Simulation summary

Crystal  Space group  System  Theory  Remark  Result
ZrSn3S7Se  P3m1  neutral S interstitial, 36-atom cell  DD-RSH-CAM  -  calculated largest energy gap near the Fermi level 1.068 eV; calculated E_gap (HOMO-LUMO) 1.068 eV
SrYF5  C2/c  Cd substituting for Y, 1 in 4  HSE12s  -  calculated largest energy gap near the Fermi level 4.880 eV; calculated E_gap (HOMO-LUMO) 3.977 eV; M_tot per cell 1 μ_B; maximum spin magnetic moment on a single atom 0.491 μ_B
GaVO4  Cmcm  -  BEEF-vdW  -  calculated largest energy gap near the Fermi level 3.131 eV; calculated E_gap (HOMO-LUMO) 3.131 eV
Bi2Sb2Se3Te3  -  neutral Bi(Te) center (3-fold site) in a sheet, cell size N_atoms = 20  LAK  doubtful: the cells may differ in a second way, such as a distortion that only some of them made, so their differences needn't come from the stated change  calculated largest energy gap near the Fermi level 0.423 eV; calculated E_gap (HOMO-LUMO) 0.264 eV